Computed values

[hybrid DFT (HSE06)] MgRh2Si (space group Cmcm), (001) surface, 17.5 Å film: DOS within ~0.2 eV of EF = 0.331 states/eV per atom
[DFT-PBEsol] Hf3GaN (space group Cmcm), (110) surface, 6.4 Å film: DOS within ~0.2 eV of EF = 0.958 states/eV per atom